Calculated properties

compound & system & method & remark & quadrupole coupling eQVzz/h of ⁴⁷Ti [MHz] \\
\hline
tetragonal TiSrO$_3$ & point defect $\mathrm{Co_{Ti}}$, charge -2, spin 3/2, about Ci symmetry, nucleus: Ti with 6 O at 1.82 to 2.05 Å, 3.85 Å from the atom with the most spin, mean of 2 alike & DD-PBE0 on HSE06 geometries & not checked against measurements; some of the distortion may be the host's own & -18.0 \\